C on O's site next to C on O's site in β-Ga2O3 [C2/m] (charge -1, spin 1/2, on the O site with 3 Ga at a mean 1.87 Å and the O site with 3 Ga at a mean 1.87 Å, about C2h symmetry, nucleus: O with 3 Ga at 1.83 to 1.96 Å, 3.18 Å from the atom with the most spin, mean of 4 alike) was studied in HSE06, where its principal ¹⁷O hyperfine value (smallest in size) equals 0.19 MHz, its principal ¹⁷O hyperfine value (middle in size) equals 0.35 MHz, its principal ¹⁷O hyperfine value (largest in size) equals -2.57 MHz and its core-polarization part of the isotropic ¹⁷O hyperfine coupling equals 0.63 MHz.

F on O's site in θ-Al2O3 [C2/m] (charge 0, spin 1/2, on the O site with 3 Al at a mean 1.79 Å, about Cs symmetry, nucleus: O with 3 Al at 1.76 to 1.87 Å, 3.05 Å from the atom with the most spin) was studied in HSE06 (remark: this charge is never the stable one), where its principal ¹⁷O hyperfine value (smallest in size) equals -26.2 MHz, its principal ¹⁷O hyperfine value (middle in size) equals -26.3 MHz, its principal ¹⁷O hyperfine value (largest in size) equals -36.8 MHz and its core-polarization part of the isotropic ¹⁷O hyperfine coupling equals 2.21 MHz.

The point defect Ni_Hf in monoclinic HfO2 (charge -1, spin 1/2, about C1 symmetry, nucleus: O with 1 Ni at 2.02 Å and 3 Hf at 2.16 to 2.26 Å, 2.02 Å from the atom with the most spin) was studied in HSE06 (remark: the ground state is unsure), where its principal ¹⁷O hyperfine value (smallest in size) equals -7.09 MHz, its principal ¹⁷O hyperfine value (middle in size) equals -8.54 MHz, its principal ¹⁷O hyperfine value (largest in size) equals 9.19 MHz and its core-polarization part of the isotropic ¹⁷O hyperfine coupling equals -5.50 MHz.

Within HSE06, the N_O–H_i pair in rutile O2Sn (charge +1, spin 1/2, about Cs symmetry, nucleus: O with 3 Sn at 2.06 to 2.07 Å, 2.93 Å from the atom with the most spin, mean of 2 alike) (remark: a lower, rearranged state exists) is found to have a principal ¹⁷O hyperfine value (smallest in size) of 1.13 MHz, a principal ¹⁷O hyperfine value (middle in size) of 1.46 MHz, a principal ¹⁷O hyperfine value (largest in size) of -3.54 MHz and a core-polarization part of the isotropic ¹⁷O hyperfine coupling of 0.93 MHz.

The point defect N_O in zircon-type HfO4Si (charge +3, spin 1, about C1 symmetry, nucleus: O with 1 Si at 1.63 Å and 2 Hf at 2.15 to 2.22 Å, 2.92 Å from the atom with the most spin) was studied in HSE06 (remark: this charge is never the stable one; a lower, rearranged state exists), where its principal ¹⁷O hyperfine value (smallest in size) equals -0.61 MHz, its principal ¹⁷O hyperfine value (middle in size) equals -0.71 MHz, its principal ¹⁷O hyperfine value (largest in size) equals -5.11 MHz and its core-polarization part of the isotropic ¹⁷O hyperfine coupling equals 0.97 MHz.

Within HSE06, Zr on Si's site next to a vacancy of O in α-quartz SiO2 [P3221] (charge -1, spin 1/2, about C1 symmetry, nucleus: O with 2 Si at 1.61 to 1.62 Å, 3.55 Å from the atom with the most spin) is found to have a principal ¹⁷O hyperfine value (smallest in size) of -9.86 MHz, a principal ¹⁷O hyperfine value (middle in size) of -9.94 MHz, a principal ¹⁷O hyperfine value (largest in size) of -12.2 MHz and a core-polarization part of the isotropic ¹⁷O hyperfine coupling of 0.28 MHz.

The Hf_In–O_i pair in monoclinic indium gallium zinc oxide InGaZnO4 [P2/m, #10] (Ga and Zn ordered in rows, charge 0, spin 1/2, on the In site with 6 O at a mean 2.19 Å, about Cs symmetry, nucleus: O with 1 O at 2.02 Å, 1 Zn at 2.07 Å, 1 Hf at 2.08 Å and 1 In at 2.08 Å, part of the defect and with the most spin, mean of 2 alike) was studied in HSE06 (remark: this charge is never the stable one), where its principal ¹⁷O hyperfine value (smallest in size) equals 16.7 MHz, its principal ¹⁷O hyperfine value (middle in size) equals 18.0 MHz, its principal ¹⁷O hyperfine value (largest in size) equals -228 MHz and its core-polarization part of the isotropic ¹⁷O hyperfine coupling equals 71.7 MHz.

A vacancy of O in alpha-quartz GeO2 [P3121] (charge +1, spin 1/2, about C1 symmetry, nucleus: O with 2 Ge at 1.74 to 1.76 Å, 1.76 Å from the atom with the most spin) was studied in HSE06 (remark: this charge is never the stable one), where its principal ¹⁷O hyperfine value (smallest in size) equals -68.0 MHz, its principal ¹⁷O hyperfine value (middle in size) equals -68.5 MHz, its principal ¹⁷O hyperfine value (largest in size) equals -104 MHz and its core-polarization part of the isotropic ¹⁷O hyperfine coupling equals 8.03 MHz.